Computed values

At the HSE06 level, N6WZr3 (Ia-3, #206) shows a calculated Eg of 1.9 eV.
According to r2SCAN, FeSn4 (P4/mmm) has a formation energy of the most stable exchange antisite pair of 2.60 eV.
At the r2SCAN level, O12OsSc6 (R-3, #148) shows a formation energy of -3.3 eV per atom.
At the HSE06 level, BeCdSb4Si2 (I-4, #82) shows a calculated Eg of 1.0 eV.
At the r2SCAN level, Cr3NiP4 (Pm, #6) shows a cell volume per atom of 13 Å³ per atom.
According to r2SCAN+rVV10, Hf6N5 (C2/m) has an elongation ratio of the Wulff shape of 1.01, a particle flatness (Wulff model) of 1.01, a fractional area of the dominant set of symmetry-equivalent faces on the Wulff polyhedron of 63 %, an average surface energy of the equilibrium crystal shape of 1.99 J/m2, a 5 nm particle formation energy of -1.596 eV per atom and a sphericity of the Wulff shape of 0.83.
According to r2SCAN, neutral V_Te in Cu2GeS2Te (Imm2, #44) has a change in net spin moment caused by a single vacancy of 0.00 Bohr magnetons.
According to RPBE, a (0001) slab of CHf2In MAX phase has a RPBE E_ads(N2, molecular) of -2.03 eV.